We ran r2SCAN on Co5 Ge3 Pd2 Si1 [P-6m2, No. 187] (at 6 GPa) and found that its net magnetic moment is 0.6 μB/atom.

When MgCr2O4 [Fd-3m] (-2.4% uniaxial strain along [111]) is calculated with PBEsol (remark: not the ground state), the net magnetic moment is 0.9 μB/atom.

When O4 Ta1 V1 [Cmmm, No. 65] is calculated with PBE, the net magnetic moment is 0.3 μB/atom.

We ran AM05 on Mo1 O6 V3 [R3, No. 146] and found that its net magnetic moment is 0.3 μB/atom.